Computed values

Au2PSe4 (I-42m) by PBEsol+D3(BJ) (remark: doubtful: it includes the strain energy of another functional's geometry) → E_f 0.16 eV per atom
Al5GaN5Sb (P3m1) by DFT-HSE06 → calculated Eg 0.00 eV